r2SCAN gives ZrPd₂Pt₅ (I4/mmm) a mean Bader basin volume (Zr) of 11.1 Å³, a mean Bader basin volume (Pd) of 14.7 Å³ and a mean Bader basin volume (Pt) of 17.1 Å³. r2SCAN gives Nb₆CoAl (Pm3̄) (remark: metallic, and in good metals electrons carry most of the heat) a bulk over shear modulus of 2.30, a longitudinal sound speed of 5.93 km/s, a transverse sound speed of 3.11 km/s, a mean sound speed of 3.48 km/s, a Debye temperature of 404 K and a minimum lattice thermal conductivity of 1.0 W/(m K). r2SCAN predicts that Sc3NiRu2Ga3 (P-62m) has a formation energy of -0.61 eV per atom. r2SCAN predicts that Sc2RuRh (Fm-3m) (remark: metallic, and in good metals electrons carry most of the heat) has a bulk over shear modulus of 2.26, a longitudinal sound speed of 5.70 km/s, a transverse sound speed of 3.01 km/s, a mean sound speed of 3.36 km/s, a Debye temperature of 394 K and a minimum lattice thermal conductivity of 1.0 W/(m K). r2SCAN gives NiAgAu2 (P4/mmm) a sizes of spin moments (with spin-orbit coupling, Ni) of 0.51 μB. r2SCAN gives Zr₄FePd (P4/mcc) a mean Bader charge (Zr) of 0.80 e, a mean Bader charge (Fe) of -1.66 e and a mean Bader charge (Pd) of -1.53 e. r2SCAN gives CaNi₂Sb₂ (P4/nmm) a mean Bader charge (Ca) of 1.42 e, a mean Bader charge (Ni) of -0.39 e and a mean Bader charge (Sb) of -0.33 e. r2SCAN gives the Mössbauer signal from 193Ir nuclei in FeRhIr₃B₃ (Pmmm) a mean isomer shift against Ir metal of -0.25 mm/s. r2SCAN+rVV10 predicts that Th₄GeAsSe₂ (P2/m) has a mean Bader charge (Th) of 1.75 e, a mean Bader charge (Ge) of -2.00 e, a mean Bader charge (As) of -1.89 e and a mean Bader charge (Se) of -1.55 e. r2SCAN + SOC predicts that C₁₁H₁₆ClN₃O₆S₂ (P1̄) has a valence spin splitting of 0.00 meV, a valence spin splitting coefficient α of 0.00 eV Å, a conduction spin splitting of 0.00 meV and a conduction spin splitting coefficient α of 0.00 eV Å. r2SCAN+rVV10 gives Rb₂NaSrCl₅ (Cmc2₁) a volume of 30.0 Å³ per atom. r2SCAN gives Fe3NiIr2 (Cmmm) a mean Bader basin volume (Fe) of 9.9 Å³, a mean Bader basin volume (Ni) of 11.5 Å³ and a mean Bader basin volume (Ir) of 17.5 Å³.